First-principles data

LDA predicts that Ti4CrAlN2 (space group P-6m2, #187) has a magnetic moment per atom of 0.31 μ_B/atom.
rMS-RPBEl gives MgLa2FeSe3S3 (space group R3, #146) a magnetic moment per atom of 0.17 μ_B/atom.
HSE12 gives an atomically thin sheet of AuCoF6 (space group P-1, #2) (layer number N = 1) a magnetic moment per atom of 0.50 μ_B/atom.
GGA-PBEsol gives a (11-20)-oriented surface of CoCu2 (space group P-6m2, #187) (slab thickness = 7.4 Å) a magnetic moment per atom of 0.55 μ_B/atom.
r²SCAN predicts that a (11-20) slab of ScCu4P2 (about 8 Å thick, orientation given in the ordered crystal's axes, with cobalt in place of the outermost copper) has a magnetic moment per atom of 0.49 μ_B/atom.
r²SCAN predicts that the (110) surface of Zr3Mn2Au (space group P4/mmm) (6.7 Å film) has a magnetic moment per atom of 0.57 μ_B/atom.
LDA predicts that a (10-10)-oriented surface of FeCo3Ni8 (space group P-31m, #162) (slab thickness = 3.7 Å) has a magnetic moment per atom of 1.17 μ_B/atom.
AM05 predicts that a (11-20) slab of Co3Cu (film thickness ~7 Å, {110}-oriented with respect to the parent cubic axes, Pt in place of the outermost Cu) has a magnetic moment per atom of 1.29 μ_B/atom.